La2CuZn4Al3 [P-4m2]
functional: r2SCAN+SOC
electronic DOS in a window of about ±0.4 eV centered on the Fermi energy: 0.455 states/eV per atom

VPd5Cu4 [P4/mmm], (101)-oriented surface, 11.8 Å film
functional: HSE06 hybrid DFT
electronic DOS in a window of about ±0.2 eV centered on the Fermi energy: 0.261 states/eV per atom
near-EF spin polarization: 15.65 %
highest spin magnetic moment among all atomic sites: 2.191 Bohr magnetons

Lu2SnCl2 [P-3m1]
functional: DFT-LDA
heat of formation: -1.51 eV atom⁻¹

LaNi3Zn2 [Cmcm], (110) surface, 6.1 Å film
functional: HSE06 hybrid DFT
calculated E_gap: 0.00 eV

RhBiS2 [R-3m], substitutional selenium on the sulfur site, 1 in 14
functional: HSE06 hybrid DFT
ΔE_sub: 0.20 eV

MgGa2Se2Te2 [P1], neutral missing gallium atom (site 1 of 2), 35-atom cell
functional: r2SCAN meta-GGA
average displacement of first-nearest-neighbor atoms away from the defect site: -0.463 Å
largest displacement of a host atom: 0.969 Å

KAg2VO4 [I-42m], (100)-oriented surface, 14.5 Å film
functional: DFT-LDA
electron affinity (EA): 4.54 eV

ScHfCu, (100) slab, about 8 Å thick
functional: r2SCAN meta-GGA
work function φ: 3.49 eV

TaMoNiAl [F-43m], (110) surface, 8.7 Å film
functional: r2SCAN meta-GGA
work function φ: 4.45 eV

Fr2TaSCl5 [I4mm], neutral chlorine self-interstitial, 36-atom cell, from the pure elements
functional: r2SCAN meta-GGA
remark: doubtful
energy of formation: 1.81 eV

CsRb2IrO4 [I-4m2], neutral oxygen self-interstitial, 32-atom cell
functional: DFT (PBEsol)
calculated E_gap (HOMO-LUMO): 0.138 eV

Ba2F5 [Ibam]
functional: r2SCAN+SOC
electronic DOS in a window of about ±0.4 eV centered on the Fermi energy: 0.990 states/eV per atom